Calculated properties

Ti diffusion along the (11-23)[1-100] symmetric tilt grain boundary in hcp Ru
functional: PBEsol
remark: the same calculation in r2SCAN missed its lab check
ΔE_seg (reference: most stable solute site in bulk Ru, negative = segregation favored): -0.86 eV